Compound  Case  Method  Remark  E_CBM − ε(+1/-1) for the lowest-energy site at each q (hydride only at q = -1) [eV]
hydrogen interstitial in melt-quenched amorphous InGaZnO4 (3 K/ps)  mean over samples  HISS  a learned potential made the glass; not checked against measurements  -0.52